{"compound": "C2H4 on a distorted clean cubic TaN(100) surface", "system": "coverage 0.65 per nm², intact", "method": "vdW-DF2", "remark": "the thin slab distorts; the surface is metastable, as it has a lower form", "minimum C-Ta distance between adsorbate C and surface Ta [Å]": 2.25}